Task: estimate the r2SCAN meta-GGA result for La4IrPt2 in C2/m.
Answer: elastic constant C46 -3.7 GPa

Q: What does r2SCAN+rVV10 give for triclinic C36H34O2 in P-1, no. 2?
A: The elastic constant C11 is 14.7 GPa, the elastic constant C12 is 8.3 GPa, the elastic constant C13 is 9.9 GPa, the elastic constant C22 is 28.6 GPa, the elastic constant C23 is 18.3 GPa and the elastic constant C33 is 26.5 GPa.

Q: What does r2SCAN+rVV10 give for BaSe2 in C2/c?
A: The elastic constant C44 is 21.0 GPa, the elastic constant C55 is 7.7 GPa, the elastic constant C66 is 11.8 GPa, the elastic constant C15 is 2.4 GPa, the elastic constant C25 is 2.8 GPa and the elastic constant C35 is 1.1 GPa.

Task: estimate the r2SCAN meta-GGA result for orthorhombic Ni3Se2Te2V in Cmm2, no. 35.
Answer: elastic constant C11 54.0 GPa, elastic constant C12 28.9 GPa, elastic constant C13 23.4 GPa, elastic constant C22 87.0 GPa, elastic constant C23 30.1 GPa and elastic constant C33 73.0 GPa

Task: estimate the r2SCAN meta-GGA result for orthorhombic Rh3V13 in Amm2, no. 38.
Answer: elastic constant C11 352 GPa, elastic constant C12 155 GPa, elastic constant C13 152 GPa, elastic constant C22 330 GPa, elastic constant C23 178 GPa and elastic constant C33 330 GPa

Task: estimate the r2SCAN meta-GGA result for CeCuSe2 in P21/c.
Answer: elastic constant C44 37.4 GPa, elastic constant C55 30.4 GPa, elastic constant C66 41.1 GPa, elastic constant C15 3.9 GPa, elastic constant C25 -2.6 GPa and elastic constant C35 -0.8 GPa

Task: estimate the r2SCAN meta-GGA result for monoclinic SSc4SiTe2 in P2/m, no. 10.
Answer: elastic constant C44 62.2 GPa, elastic constant C55 60.8 GPa, elastic constant C66 52.6 GPa, elastic constant C15 -15.7 GPa, elastic constant C25 16.3 GPa and elastic constant C35 0.3 GPa

Q: What does r2SCAN meta-GGA give for La4Re6O19 in I23?
A: The elastic constant C11 is 269 GPa, the elastic constant C12 is 65.6 GPa and the elastic constant C44 is 49.6 GPa.

Q: What does r2SCAN meta-GGA give for orthorhombic CaZrO3 in Pnma?
A: The elastic constant C11 is 311 GPa, the elastic constant C12 is 91.2 GPa, the elastic constant C13 is 118 GPa, the elastic constant C22 is 293 GPa, the elastic constant C23 is 90.8 GPa and the elastic constant C33 is 269 GPa.

Task: estimate the r2SCAN meta-GGA result for monoclinic Ba8GaZn2 in C2/m, no. 12.
Answer: elastic constant C11 21.2 GPa, elastic constant C12 8.0 GPa, elastic constant C13 5.3 GPa, elastic constant C22 24.8 GPa, elastic constant C23 6.7 GPa and elastic constant C33 22.0 GPa

Q: What does r2SCAN meta-GGA give for Sr2ZrF8 in C2/m?
A: The elastic constant C46 is 15.1 GPa.

Task: estimate the r2SCAN+U result for GdVO3 in P-1.
Answer: elastic constant C45 7.5 GPa, elastic constant C46 -18.1 GPa and elastic constant C56 -3.9 GPa

Task: estimate the r2SCAN+rVV10 result for C13H15NO3 in P-1.
Answer: elastic constant C45 0.9 GPa, elastic constant C46 -2.7 GPa and elastic constant C56 -3.1 GPa

Q: What does r2SCAN+U give for monoclinic CoCsF3 in C2/m, no. 12?
A: The elastic constant C46 is 0.6 GPa.

Q: What does r2SCAN+U give for monoclinic Ag2CuF7Fe in C2/c, no. 15?
A: The elastic constant C11 is 133 GPa, the elastic constant C12 is 67.9 GPa, the elastic constant C13 is 62.7 GPa, the elastic constant C22 is 102 GPa, the elastic constant C23 is 44.5 GPa and the elastic constant C33 is 96.1 GPa.

Task: estimate the r2SCAN+rVV10 result for triclinic Br3H3NSc in P-1, no. 2.
Answer: elastic constant C45 2.5 GPa, elastic constant C46 -1.7 GPa and elastic constant C56 -2.9 GPa

Q: What does r2SCAN+rVV10 give for C20H24N2O14Rb2 in P-1?
A: The elastic constant C44 is 6.4 GPa, the elastic constant C55 is 10.8 GPa, the elastic constant C66 is 4.1 GPa, the elastic constant C14 is -0.2 GPa, the elastic constant C15 is -5.6 GPa and the elastic constant C16 is 4.8 GPa.

Q: What does r2SCAN meta-GGA give for Ru2Rh3Pt2 in C2/m?
A: The elastic constant C46 is 2.5 GPa.

Q: What does r2SCAN meta-GGA give for orthorhombic Ba4Ga3Pt in Pmm2, no. 25?
A: The elastic constant C11 is 48.2 GPa, the elastic constant C12 is 13.3 GPa, the elastic constant C13 is 21.1 GPa, the elastic constant C22 is 51.5 GPa, the elastic constant C23 is 25.3 GPa and the elastic constant C33 is 34.3 GPa.

Task: estimate the r2SCAN+rVV10 result for tetragonal La4Se5Y in I4/mmm, no. 139.
Answer: elastic constant C11 121 GPa, elastic constant C12 88.9 GPa, elastic constant C13 22.5 GPa, elastic constant C33 190 GPa, elastic constant C44 17.3 GPa and elastic constant C66 85.6 GPa

Task: estimate the r2SCAN meta-GGA result for monoclinic Ga3Pt2SnSr2 in Cm, no. 8.
Answer: elastic constant C44 56.8 GPa, elastic constant C55 28.0 GPa, elastic constant C66 21.9 GPa, elastic constant C15 5.2 GPa, elastic constant C25 0.8 GPa and elastic constant C35 1.1 GPa

Q: What does r2SCAN meta-GGA give for cubic C8TaTi7 in Fm-3m, no. 225?
A: The elastic constant C11 is 553 GPa, the elastic constant C12 is 133 GPa and the elastic constant C44 is 204 GPa.

Q: What does r2SCAN meta-GGA give for hexagonal Ga3IrLa3Pt2 in P-62m, no. 189?
A: The elastic constant C11 is 122 GPa, the elastic constant C12 is 65.8 GPa, the elastic constant C13 is 86.1 GPa, the elastic constant C33 is 181 GPa and the elastic constant C44 is 43.7 GPa.

Task: estimate the r2SCAN meta-GGA result for YPt3Si in I4mm.
Answer: elastic constant C11 234 GPa, elastic constant C12 160 GPa, elastic constant C13 136 GPa, elastic constant C33 290 GPa, elastic constant C44 65.7 GPa and elastic constant C66 100 GPa